Computed values

According to HSE06, chalcopyrite AgAlSe₂ (I4̄2d) has a computed Eg of 2.35 eV. In the lab, it shows a band gap of 2.55 eV (chalcopyrite).